Simulation summary

Calculations on BaHgSbH (space group #156) (element: Ba) with r²SCAN, harmonic yield an RMS displacement of Ba along one axis at 298 K (r2SCAN) of 0.120 Å.